Calculated properties

Q: What does transition-state theory on rev-vdW-DF2//r2SCAN+rVV10 give for the reaction PhSH → SPh* + H* (by S-H scission; PhSH = benzenethiol) on OH-terminated amorphous Al<sub>2</sub>O<sub>3</sub> (7.2 OH nm⁻²) (in-plane cell area 1.11 nm², pressure of the gas 10 Pa) (remark: this method missed its lab check on sticking probabilities; one patch of a glass that a learned potential made; the slab has a lower form; with estimated vibrations)?
A: The log k (base 10, k in s⁻¹) for the surface reaction from the adsorbed state at 250 °C is 4.7.

Task: estimate the transition-state theory on rev-vdW-DF2//r2SCAN+rVV10 result for the reaction CF3C2H4SH → C3H4F3S* + H* (by C-H scission) on clean Ru(0001) (in-plane cell area 1.01 nm², pressure of the gas 10 Pa) (remark: this method missed its lab check on sticking probabilities; with estimated vibrations).
Answer: log k (base 10, k in s⁻¹) for the surface reaction from the adsorbed state at 250 °C 7.5

Task: estimate the transition-state theory on HSE06-D3(BJ)//r2SCAN+rVV10 result for the reaction [C5H7O2]* + Hf(NMe2)4 → NMe2* + [C5H7O2]Hf(NMe2)3* (Hf(NMe2)4 = tetrakis(dimethylamido)hafnium) at a full inhibitor layer of acetylacetone (enol) (bound by Hacac + OH* → C5H7O2* + H2O; 3.3 per nm²), less one molecule per cell, on OH-terminated amorphous HfO<sub>2</sub> (6.7 OH nm⁻²) (in-plane cell area 1.19 nm², pressure of the gas 10 Pa) (remark: not checked against measurements; from a constrained structure, not a true saddle; one patch of a glass that a learned potential made; the constraint may raise the top; with estimated vibrations).
Answer: log k (base 10, k in s⁻¹) for the surface reaction from the adsorbed state at 250 °C -10.6

Task: estimate the transition-state theory on rev-vdW-DF2//r2SCAN+rVV10 result for the reaction O-[C4H12NSi]* + CoCp2 → O-Co(C5H5)* + [C4H12NSi]C5H5 (CoCp2 = bis(cyclopentadienyl)cobalt) at a full inhibitor layer of bis(dimethylamino)dimethylsilane (bound by SiMe2(NMe2)2 + H* → SiC4H12N* + C2H7N; 0.7 per nm²) on methylated a-SiO<sub>2</sub> (SiOCH model) with 2.8 Si-CH<sub>3</sub> and 1.4 OH per nm² (in-plane cell area 1.45 nm², pressure of the gas 10 Pa) (remark: not checked against measurements; from a constrained structure, not a true saddle; one patch of a glass that a learned potential made; the slab may have a lower form; with estimated vibrations).
Answer: log k (base 10, k in s⁻¹) for the surface reaction from the adsorbed state at 250 °C -30.3

Q: What does transition-state theory on HSE06-D3(BJ)//r2SCAN+rVV10 give for the reaction Ru(dmbd)(CO)2* + H2 → RuH(CO)2(dmbd·H)* on amorphous Si3N4 with 4.3 NH2 and 4.3 NH per nm², carrying the product of Ru(dmbd)(CO)3 → Ru(dmbd)(CO)2* + CO (in-plane cell area 1.16 nm², pressure of the gas 10 Pa) (remark: not checked against measurements; a higher saddle may lie on the way; its edge-sharing tetrahedra may be unusually reactive; one patch of a glass that a learned potential made; the slab has a lower form)?
A: The log k (base 10, k in s⁻¹) for the surface reaction from the adsorbed state at 250 °C is 2.8.

Task: estimate the transition-state theory on optB88-vdW//r2SCAN+rVV10 result for the reaction MoOF4 → MoF4* + O* at a full inhibitor layer of butanethiol (bound by BuSH → C4H9* + S* + ½ H2; 2.7 per nm²), less one molecule per cell, on clean W(110) (in-plane cell area 1.48 nm², pressure of the gas 10 Pa) (remark: not checked against measurements; with estimated vibrations).
Answer: log k (base 10, k in s⁻¹) for the surface reaction from the adsorbed state at 400 °C 12.4

Task: estimate the transition-state theory on optB88-vdW//r2SCAN+rVV10 result for the reaction Ti(NMe2)4 → Ti(NMe2)3* + NMe2* (Ti(NMe2)4 = tetrakis(dimethylamido)titanium) on clean Cu(111) (in-plane cell area 0.88 nm², pressure of the gas 10 Pa) (remark: r2SCAN+rVV10 missed its lab check on sticking probabilities; crowded by its periodic images).
Answer: log k (base 10, k in s⁻¹) for the surface reaction from the adsorbed state at 250 °C 5.8